According to binary-encounter-Bethe (BEB) theory on G0W0 levels//ωB97X-D3(BJ), gaseous GaF3(SMe2) (name: (dimethyl sulfide)trifluorogallium) (remark: not checked against measurements) has an electron-impact total ionization cross section (TICS) at 100 eV of 15.1 Å², an electron-impact total ionization cross section (TICS) at 200 eV of 13.1 Å², an electron-impact total ionization cross section (TICS) at 500 eV of 8.36 Å² and an electron-impact total ionization cross section (TICS) at 1000 eV of 5.29 Å².
According to binary-encounter-Bethe (BEB) theory on G0W0 levels//ωB97X-D3(BJ), gaseous GeCl2(CO) (name: carbonyldichlorogermanium) (remark: not checked against measurements) has an electron-impact total ionization cross section (TICS) at 100 eV of 12.8 Å², an electron-impact total ionization cross section (TICS) at 200 eV of 9.92 Å², an electron-impact total ionization cross section (TICS) at 500 eV of 5.71 Å² and an electron-impact total ionization cross section (TICS) at 1000 eV of 3.43 Å².
At the binary-encounter-Bethe (BEB) theory on G0W0 levels//ωB97X-D3(BJ) level, gaseous SiH2=NH (name: silanimine) (remark: not checked against measurements) shows an electron-impact total ionization cross section (TICS) at 100 eV of 6.37 Å², an electron-impact total ionization cross section (TICS) at 200 eV of 4.89 Å², an electron-impact total ionization cross section (TICS) at 500 eV of 2.79 Å² and an electron-impact total ionization cross section (TICS) at 1000 eV of 1.67 Å².
According to binary-encounter-Bethe (BEB) theory on G0W0 levels//ωB97X-D3(BJ), gaseous c-C4H6F2 (name: 1,1-difluorocyclobutane) (remark: not checked against measurements) has an electron-impact total ionization cross section (TICS) at 100 eV of 11.6 Å², an electron-impact total ionization cross section (TICS) at 200 eV of 9.84 Å², an electron-impact total ionization cross section (TICS) at 500 eV of 6.09 Å² and an electron-impact total ionization cross section (TICS) at 1000 eV of 3.77 Å².
According to binary-encounter-Bethe (BEB) theory on G0W0 levels//ωB97X-D3(BJ), gaseous C2F2 (name: difluoroacetylene) (remark: not checked against measurements) has an electron-impact total ionization cross section (TICS) at 100 eV of 5.68 Å², an electron-impact total ionization cross section (TICS) at 200 eV of 5.01 Å², an electron-impact total ionization cross section (TICS) at 500 eV of 3.22 Å² and an electron-impact total ionization cross section (TICS) at 1000 eV of 2.03 Å².
According to binary-encounter-Bethe (BEB) theory on G0W0 levels//ωB97X-D3(BJ), gaseous FeOCl (name: chlorooxoiron) (remark: not checked against measurements; a ground state's spin is unsure) has an electron-impact total ionization cross section (TICS) at 100 eV of 8.14 Å², an electron-impact total ionization cross section (TICS) at 200 eV of 6.98 Å², an electron-impact total ionization cross section (TICS) at 500 eV of 4.42 Å² and an electron-impact total ionization cross section (TICS) at 1000 eV of 2.78 Å².
At the binary-encounter-Bethe (BEB) theory on G0W0 levels//ωB97X-D3(BJ) level, gaseous SbO(OH)2 (name: dihydroxooxoantimony) (remark: not checked against measurements) shows an electron-impact total ionization cross section (TICS) at 100 eV of 9.35 Å², an electron-impact total ionization cross section (TICS) at 200 eV of 7.78 Å², an electron-impact total ionization cross section (TICS) at 500 eV of 4.75 Å² and an electron-impact total ionization cross section (TICS) at 1000 eV of 2.92 Å².
At the binary-encounter-Bethe (BEB) theory on G0W0 levels//ωB97X-D3(BJ) level, gaseous SiH3I (name: iodosilane) (remark: not checked against measurements) shows an electron-impact total ionization cross section (TICS) at 100 eV of 9.09 Å², an electron-impact total ionization cross section (TICS) at 200 eV of 6.57 Å², an electron-impact total ionization cross section (TICS) at 500 eV of 3.58 Å² and an electron-impact total ionization cross section (TICS) at 1000 eV of 2.11 Å².
According to binary-encounter-Bethe (BEB) theory on G0W0 levels//ωB97X-D3(BJ), gaseous MgFCl (name: chlorofluoromagnesium) (remark: not checked against measurements) has an electron-impact total ionization cross section (TICS) at 100 eV of 6.80 Å², an electron-impact total ionization cross section (TICS) at 200 eV of 5.43 Å², an electron-impact total ionization cross section (TICS) at 500 eV of 3.23 Å² and an electron-impact total ionization cross section (TICS) at 1000 eV of 1.96 Å².
According to binary-encounter-Bethe (BEB) theory on Hartree-Fock orbitals with an ωB97M-V threshold, gaseous NbO(OH)(OiPr)2 (name: hydroxodiisopropoxooxoniobium) (remark: not checked against measurements) has an electron-impact total ionization cross section (TICS) at 100 eV of 24.4 Å², an electron-impact total ionization cross section (TICS) at 200 eV of 20.3 Å², an electron-impact total ionization cross section (TICS) at 500 eV of 12.3 Å² and an electron-impact total ionization cross section (TICS) at 1000 eV of 7.59 Å².
According to binary-encounter-Bethe (BEB) theory on G0W0 levels//ωB97X-D3(BJ), gaseous NbFCl4 (name: tetrachlorofluoroniobium) (remark: not checked against measurements) has an electron-impact total ionization cross section (TICS) at 100 eV of 17.8 Å², an electron-impact total ionization cross section (TICS) at 200 eV of 14.2 Å², an electron-impact total ionization cross section (TICS) at 500 eV of 8.37 Å² and an electron-impact total ionization cross section (TICS) at 1000 eV of 5.07 Å².
At the binary-encounter-Bethe (BEB) theory on G0W0 levels//ωB97X-D3(BJ) level, gaseous NbF5(SMe2) (name: (dimethyl sulfide)pentafluoroniobium) (remark: not checked against measurements) shows an electron-impact total ionization cross section (TICS) at 100 eV of 18.9 Å², an electron-impact total ionization cross section (TICS) at 200 eV of 16.3 Å², an electron-impact total ionization cross section (TICS) at 500 eV of 10.3 Å² and an electron-impact total ionization cross section (TICS) at 1000 eV of 6.43 Å².